Calculated properties

r²SCAN run on ZrVF6 (Fm-3m, cubic) finished: shear modulus of elasticity = 36 GPa, Young's modulus E = 94 GPa
Boltzmann equation in r2SCAN+rVV10 run on Al2Te2Se (Imm2, orthorhombic) finished: r2SCAN BTE coherent share of κ_lat at room temperature = 0.81 %, ratio of maximum to minimum directional lattice thermal conductivity at room temperature from the Boltzmann transport equation with the r2SCAN functional = 2.13, minimum over directions of the lattice thermal conductivity κ_l at room temperature from r2SCAN Boltzmann transport = 4.54 W m⁻¹ K⁻¹, average phonon broadening relative to mode frequency at room temperature from the BTE with the r2SCAN functional = 0.81 %, mean κ_lat at room temperature obtained by solving the phonon Boltzmann equation with r2SCAN force constants = 6.78 W m⁻¹ K⁻¹